Calculated properties

SevenNet-l3i5 (machine-learned potential) run on Ga4AlSbAs4 (#119) finished: lowest zone-center optical phonon frequency (negative if imaginary) = 50.83 cm⁻¹
PBEsol run on hcp Pd, +4.5% shear strain between [1-100] and [0001] finished: lowest zone-center optical phonon frequency (negative if imaginary) = 66.43 cm⁻¹